2-atom Mn nanocluster on adsorbate-free beta-Si3N4(0001), lowest flat-lying form
functional: r2SCAN+rVV10
remark: the flat form may be barely stable, or a saddle; the surface is metastable, as it has a lower form
shortest Mn-Mn distance within the cluster: 2.65 Å
shortest distance to a surface N atom: 1.96 Å
net Bader charge on the cluster: 1.71 e
net Hirshfeld spin moment on the cluster: 0.0 μB
adhesion energy against the free cluster frozen in this shape (positive if bound): 7.01 eV

adsorbed manganese cluster of 6 atoms on clean NiAl(110), lowest flat-lying form
functional: r2SCAN+rVV10
shortest Mn-Mn distance within the cluster: 2.59 Å
shortest distance to a surface Ni atom: 2.35 Å
net Bader charge on the cluster: 1.37 e
net Hirshfeld spin moment on the cluster: 8.8 μB
adhesion energy against the free cluster frozen in this shape (positive if bound): 12.80 eV

Mn_6 supported on non-terminated Si(100) with a p(2×2) buckled-dimer structure, lowest heaped or upright form
functional: r2SCAN+rVV10
remark: an atom lies within the surface; the program warned about an electronic state
shortest Mn-Mn distance within the cluster: 2.56 Å
shortest distance to a surface Si atom: 2.39 Å
net Bader charge on the cluster: 2.58 e
net Hirshfeld spin moment on the cluster: 8.4 μB
adhesion energy against the free cluster frozen in this shape (positive if bound): 11.94 eV